Computed values

r2SCAN+SOC gives the cubic YPtPdIn(110) surface in F-43m (11.8 Å thick) a N(E) within ~0.2 eV of EF of 0.519 states/eV per atom.

HSE06 predicts that the (110) surface of Sr5CaZn4 in P4/mmm (5.4 Å film) (remark: doubtful) has a N(E) within ~0.2 eV of EF of 0.685 states/eV per atom.

HSE06 predicts that the hexagonal Sc3NiAl3Si2(10-10) surface in P-62m (17.0 Å thick) has a N(E) within ~0.2 eV of EF of 0.305 states/eV per atom.

GAM gives the hexagonal La3CoGa3Sn2(10-10) surface in P-62m (6.4 Å thick) a N(E) within ~0.2 eV of EF of 0.752 states/eV per atom.

WC predicts that the monoclinic MgAg8Sn2(110) surface in C2/m (7.9 Å thick) has a N(E) within ~0.2 eV of EF of 0.427 states/eV per atom.

r2SCAN+SOC gives the (0001) surface of Mg2In7 in P-31m (21.9 Å film) (remark: doubtful: the k-mesh, or the interpolation on it, may be too coarse) a N(E) within ~0.2 eV of EF of 0.332 states/eV per atom.

r2SCAN+D3(BJ)-ATM+SOC predicts that the (111) surface of Mg6In2N in Fm-3m (15.3 Å film) has a N(E) within ~0.2 eV of EF of 0.403 states/eV per atom.

MS-B86bl gives the tetragonal Nb2Mo(001) surface in I4/mmm (14.6 Å thick) a N(E) within ~0.2 eV of EF of 0.988 states/eV per atom.